We ran rev-vdW-DF2 on the reaction H2* → 2 H* on Al-terminated γ-TiAl(110) precovered with 8.8 H per nm² (slab cell with a surface area of 1.37 nm²) and found that its hydrogen–hydrogen distance in the transition structure (bond being broken) is 1.14 Å, its rigid-slab imaginary frequency at the first-order saddle point, given as a positive number is 1234 cm⁻¹, its net QTAIM charge on the adsorbate in the transition state is -0.88 e and its ZPE difference between transition state and initial state is -0.03 eV.